[DFT-HSE06] baddeleyite-type HfO2, vacancy–fluorine complex (V_{O}–F_{O}), charge -2, spin 1/2, on the O site with 4 Hf at a mean 2.20 Å and the O site with 3 Hf at a mean 2.08 Å, about C1 symmetry, nucleus: Hf with 6 O at 2.13 to 2.32 Å, 3.17 Å from the atom with the most spin (remark: hardly checked against measurements for such a metal; the orbital term is left out, and may be large; the isotropic part lacks core polarization): ¹⁷⁷Hf Fermi contact hyperfine interaction = 87.8 MHz, dipolar ¹⁷⁷Hf hyperfine coupling constant T (A∥ = a_iso + 2T) = 7.60 MHz
[rev-vdW-DF2] hydroxyl-covered (0001) face of alpha-Al2O3 with 15.3 bridged OH groups/nm², band of the O-H stretch of OH bonded to two Al (the higher in wavenumber of 2 such; 3 modes per cell) at the reacting site before the step O-H* + SiMe3(NMe2) → O-SiMe3* + HNMe2, 1.4 nm² cell (remark: such values missed their lab check in r2SCAN+rVV10): intensity-weighted ⟨ν̃_harm⟩ = 3732 cm⁻¹
[B2GP-PLYP-D3(BJ)//ωB97X-D3(BJ)] gas-phase dissociative ionization e⁻ + PH(iPr) → PH⁺ + iPr + 2 e⁻ (remark: not checked against measurements): minimum energy thermochemically required for the reaction at 0 K = 12.66 eV
[DFT-r2SCAN] hcp Ru (11-22)[1-100] symmetric tilt grain boundary containing Mo, most stable site, one solute atom per 0.95 nm²: minimum Mo-Ru distance from the solute = 2.66 Å, Q_Bader(Mo solute) = 0.84 e, volume of the Voronoi polyhedron around the Mo solute = 14.4 Å³
[DFT-r2SCAN] Σ21 (4-21)[11-2] symmetric tilt grain boundary in rock-salt TiC (remark: not checked against measurements): work of separation of the interface = 3.45 J/m2
[DFT-HSE06] wurtzite AlN with P on 2.08% of the anion sites, stress-free, Al48PN47 cell: piezoelectrically stiffened longitudinal sound velocity along the c axis = 11.07 km/s
[r2SCAN+rVV10] amorphous SiO2 with 4.1 OH per nm², band of the C-C stretch of CH bonded to two C and Hf (mixed with the skeletal bend at Hf bonded to five C, two N and O; the lower in wavenumber of 2 such; one mode per cell) at the reacting site before the step O-H* + O-Hf(C5H5)(NMe2)2* → (O)2Hf(C5H5)(NMe2)* + HNMe2 (earlier: HfCp(NMe2)3 binds at O-H and loses NMe2 as HNMe2), 1.5 nm² cell (remark: such values missed their lab check in r2SCAN+rVV10; one small patch, and a learned potential made the glass): harmonic frequency ω = 1147 cm⁻¹, harmonic band position after H → D exchange = 1088 cm⁻¹
[DFT-PBEsol] interstitial S at the asymmetric 52.2° grain boundary (3 -4 0)/(2 -11 10) (Σ75) in bcc Mo, site ranked 3 of 93 from the most stable by a learned potential, 0.67 solute atoms per nm² (remark: not checked against measurements): segregation energy vs. lowest-energy bulk site in Mo (E_seg < 0: bound) = -2.65 eV
[LAK ΔSCF on r2SCAN geometries] TiN(001)/a-HfO2/a-SiO2/TiN(001) with 1.7 nm⁻² of excess O, O atom (bonded to 3 Hf at 2.05 to 2.25 Å; 2.9 Å from the defect's centre; 4.3 Å into the amorphous HfO2 from the electrode's outer plane) at interstitial O (2.0 Å into the amorphous HfO2 from the electrode's outer plane) in a stack (remark: atoms' shifts narrowly missed their lab check; one small model of the interface; includes a wider rearrangement of the stack; atoms move off their sites; the shift's zero is unsure by a few tenths of an eV): O 1s core-level shift (CLS) referenced to the average binding energy 3 to 5.5 Å from the metal in amorphous HfO2 with the defect absent = -0.28 eV
[ωB97M-V//ωB97X-D3(BJ)] gas-phase dissociation SiH2(OMe2)⁺ → SiH2 + Me2O⁺ (remark: not checked against measurements): 0 K dissociation energy = 3.63 eV
[DFT-r2SCAN] a-In-Zn-O (cation ratio In:Zn = 1:3), O atom (bonded to 1 In and 3 Zn; 3.94 Å from the defect) at an O vacancy holding one H (charge +1; as H on metal; the missing O was bonded to 1 In and 3 Zn; nearest metals Zn at 1.9 Å, In at 2.1 Å, Zn at 2.3 Å, Zn at 2.8 Å and Zn at 3.2 Å) (remark: such values missed their lab check; a learned potential made the glass): NQCC C_Q for ¹⁷O = 2.92 MHz, ηQ = 0.64
[rev-vdW-DF2] HNEtMe adsorbed on TiN(111), with a full layer of NH in the places of the next N, coverage 1.08 per nm², intact (remark: not checked against measurements; an idealized termination): adsorption energy, defined as E(adsorbate/surface) − E(surface) − E(free adsorbate) = -0.40 eV
[HSE06 on r2SCAN geometries] non-crystalline InGaZnO4, In atom (bonded to 6 O; 2.91 Å from the defect) at interstitial H (charge +1; as a hydroxyl; nearest metals Zn at 2.2 Å, Ga at 2.4 Å, In at 2.7 Å, Ga at 2.8 Å and In at 2.9 Å) (remark: such values missed their lab check, which had only other elements; a learned potential made the glass): C_Q (e²qQ/h) of ¹¹⁵In = 158 MHz
[transition-state theory on optB88-vdW//r2SCAN+rVV10] amorphous Ta2O5 with 4.7 OH per nm², reaction O-[C3H9Si]* + HfCl4 → O-HfCl3* + [C3H9Si]Cl at a full inhibitor layer of (dimethylamino)trimethylsilane (bound by SiMe3(NMe2) + H* → SiC3H9* + C2H7N; 3.9 per nm²), 1.27 nm² cell, gas at 10 Pa (remark: not checked against measurements; a higher saddle may lie on the way; one patch of a glass that a learned potential made; the slab has a lower form; with estimated vibrations): log10 of the net rate per site in s⁻¹ at 150 °C, for this reaction in the absence of competing ones = -23.4, log10 of the net rate per site in s⁻¹ at 250 °C, for this reaction in the absence of competing ones = -19.1, log10 of the net rate per site in s⁻¹ at 350 °C, for this reaction in the absence of competing ones = -16.1
[RPBE on r2SCAN+rVV10 geometries] lone Ag atom on a substrate-free pristine 1T-HfSe2 single layer (remark: not checked against measurements; may not be converged): penetration barrier through the sheet from the landing site = 2.41 eV
[r2SCAN+rVV10] α-AlF3(01-12) (CN = 5 site), top Al atom (originally bonded to 5 F) carrying 2 NH2 (the surface has 2 F fewer), 1.92 nm² cell: Bader charge of the Al atom = 2.61 e, overall QTAIM (Bader) charge of the ligands = -1.56 e, outward relaxation of the Al atom = 0.16 Å, shortest Al–surface bond length = 1.81 Å, no. of Al-surface bonds left = 4